{"compound": "monoclinic hafnium dioxide", "system": "strontium–tungsten defect pair (Sr_Hf–W_Hf), in its lowest form at each charge", "method": "HSE", "remark": "not checked against measurements", "relaxation volume in charge state 0 [Å^3]": 7.9, "biaxial strain coefficient of the formation energy, (001) plane, tensile strain positive, charge state q = 0 [meV/%]": -162, "strain coefficient of the formation energy for uniaxial stress along [100], tension positive, charge state q = 0 [meV/%]": -68}
{"compound": "theta-aluminium oxide", "space_group": "C2/m", "system": "hafnium–vacancy defect pair (Hf_Al–V_O), in its lowest form at each charge", "method": "DD-r2SCAN", "remark": "not checked against measurements", "relaxation volume ΔV_rel of the -1 charge state, Fermi energy at the valence band edge [Å^3]": 8.3, "charge-state -1 relaxation volume, Fermi level pinned to the conduction band edge [Å^3]": 1.0, "change in formation energy per unit tensile biaxial strain in the (001) plane for charge state -1 with the Fermi level at the valence band maximum [meV/%]": -260, "formation energy change per unit tensile strain under [100] uniaxial stress, q = -1, EF at the valence band maximum [meV/%]": 5}
{"compound": "4H-silicon carbide", "system": "gallium–nitrogen defect pair (Ga_Si–N_C), in its lowest form at each charge", "method": "DD-r2SCAN", "remark": "not checked against measurements", "relaxation volume in charge state 0 [Å^3]": 1.4, "biaxial strain coefficient of the formation energy, (001) plane, tensile strain positive, charge state q = 0 [meV/%]": -34, "strain coefficient of the formation energy for uniaxial stress along [100], tension positive, charge state q = 0 [meV/%]": -14}
{"compound": "α-quartz silicon dioxide", "space_group": "P3_221", "system": "magnesium–hydrogen defect pair (Mg_Si–H_i), in its lowest form at each charge", "method": "r²SCAN", "remark": "not checked against measurements", "relaxation volume ΔV_rel of the -1 charge state, Fermi energy at the valence band edge [Å^3]": 18.2, "charge-state -1 relaxation volume, Fermi level pinned to the conduction band edge [Å^3]": 3.3, "change in formation energy per unit tensile biaxial strain in the (001) plane for charge state -1 with the Fermi level at the valence band maximum [meV/%]": -111, "strain sensitivity of the defect formation energy under [100] uniaxial tensile stress, signed minimum over orientations (q = -1, Fermi level at VBM) [meV/%]": -72, "formation energy change per unit tensile strain under [100] uniaxial stress, highest value over orientations, q = -1, EF at the valence band maximum [meV/%]": 0}
{"compound": "wurtzite AlN", "space_group": "P63mc", "system": "Li on Al's site next to S on N's site, in its lowest form at each charge", "method": "r²SCAN", "remark": "not checked against measurements", "relaxation volume ΔV_rel of the -1 charge state, Fermi energy at the valence band edge [Å^3]": 12.8, "charge-state -1 relaxation volume, Fermi level pinned to the conduction band edge [Å^3]": 6.1, "change in formation energy per unit tensile biaxial strain in the (001) plane for charge state -1 with the Fermi level at the valence band maximum [meV/%]": -364, "strain sensitivity of the defect formation energy under [100] uniaxial tensile stress, signed minimum over orientations (q = -1, Fermi level at VBM) [meV/%]": -137, "formation energy change per unit tensile strain under [100] uniaxial stress, highest value over orientations, q = -1, EF at the valence band maximum [meV/%]": -126}